## trigonal RbNaCdF$_{6}$ (#149)
DFT (LDA) results
remark: doubtful: it relaxed to a cell whose proportions differ from the given one's by over 8%
formation energy from the elements: -2.10 eV per atom

## monoclinic BiSb$_{3}$Te$_{6}$ (#8)
r2SCAN+D3(BJ) results
formation energy from the elements: -0.14 eV per atom

## cubic NiAuIn (#216)
DFT-PBEsol results
formation energy from the elements: -0.05 eV per atom

## monoclinic Hf$_{5}$Zr$_{3}$S$_{4}$ (#8)
DFT (r2SCAN) results
formation energy from the elements: -1.19 eV per atom

## triclinic In$_{4}$Al$_{3}$GaO$_{12}$ (#2)
hybrid DFT (HSE06) results
formation energy from the elements: -2.18 eV per atom

## hexagonal niobium monosulfide (#187)
hybrid DFT (HSE06) results
remark: doubtful: it includes the strain energy of another functional's geometry
formation energy from the elements: -1.05 eV per atom

## InSb3SeTe5 (R3m)
DFT (LDA) results
formation energy from the elements: -0.20 eV per atom

## triclinic InGa$_{5}$N$_{4}$As$_{2}$ (#1)
DFT (r2SCAN) results
formation energy from the elements: -0.29 eV per atom

## orthorhombic Ba$_{2}$Ni$_{3}$S$_{5}$ (#65)
hybrid DFT (HSE06) results
formation energy from the elements: -1.11 eV per atom

## CoZn2Al6 (P-62m)
hybrid DFT (HSE06) results
remark: doubtful: it includes the strain energy of another functional's geometry
formation energy from the elements: -0.06 eV per atom

## monoclinic ZrSeS$_{4}$ (#10)
optB88-vdW results
formation energy from the elements: -0.92 eV per atom

## rhombohedral Hg$_{3}$Mg$_{4}$Se$_{7}$ (#146)
DFT-PBEsol results
formation energy from the elements: -0.77 eV per atom

## tetragonal TaPd (#123)
RPA@r2SCAN results
formation energy from the elements: -0.30 eV per atom

## tetragonal In$_{4}$PAsSb$_{2}$ (#111)
PET-OMAD-S (machine-learned potential) results
formation energy from the elements: -0.11 eV per atom

## Sc3CdGa2 (P4/mmm)
DFT-PBEsol results
formation energy from the elements: -0.54 eV per atom

## tetragonal PtAu$_{2}$Zn$_{3}$ (#123)
optPBE-vdW results
formation energy from the elements: -0.30 eV per atom

## tetragonal ZrIn$_{2}$Al (#119)
LAK results
formation energy from the elements: -0.27 eV per atom

## ZrNiAuAl (P-6m2)
BLYP results
remark: doubtful: it includes the strain energy of another functional's geometry
formation energy from the elements: -0.58 eV per atom

## ZrRhNiIn (F-43m)
RPA@r2SCAN results
formation energy from the elements: -0.60 eV per atom

## tetragonal SrTiPt$_{2}$In (#119)
rSCAN results
remark: doubtful: it includes the strain energy of another functional's geometry
formation energy from the elements: -0.77 eV per atom

## cubic MgScPdSn (#216)
AM05 results
formation energy from the elements: -0.61 eV per atom

## AlSbF6 (C2/m)
DFT (r2SCAN) results
formation energy from the elements: -3.06 eV per atom

## tetragonal CdHg$_{2}$MgTe$_{4}$ (#82)
DFT-PBEsol results
formation energy from the elements: -0.37 eV per atom

## triclinic BeCu$_{2}$SnSe$_{3}$S (#1)
DFT (r2SCAN) results
formation energy from the elements: -0.52 eV per atom